DFT results

Within PBEsol, Zr2NbN3 (I4/mmm) (+0.5% uniaxial strain along [001]) is found to have a density of states N(E) averaged over approximately EF ± 0.2 eV of 0.403 states/eV per atom.
B2 NiTi (Pm-3m) was studied in PBEsol, where its density of states N(E) averaged over approximately EF ± 0.2 eV equals 1.365 states/eV per atom and its Fermi velocity averaged over the Fermi surface equals 3.465 10⁵ m/s.
Pb2TiVO6 (P4/mmm) was studied in PBE, where its density of states N(E) averaged over approximately EF ± 0.2 eV equals 0.287 states/eV per atom.
Within PBEsol, VO2Br (P4/mmm) (on the lattice of TaO2Br) is found to have a density of states N(E) averaged over approximately EF ± 0.2 eV of 0.354 states/eV per atom, a Fermi velocity averaged over the Fermi surface of 2.560 10⁵ m/s and a maximum atom-resolved spin moment of 0.000 μB.